Computed values

Compound & Symmetry & Theory & Energy of a vacancy of Se in a face [eV] \\
\hline
As4Se4 & P21/c & r2SCAN+D4 & 0.60 \\